First-principles data

Within r²SCAN, Ru solute at the Σ5(210)[001] STGB in fcc Cu (substituting on the most compressed Cu site, one solute atom per 0.86 nm²) (remark: this method missed its lab check) is found to have a segregation energy from a substitutional site in bulk Cu (negative if bound) of 0.03 eV.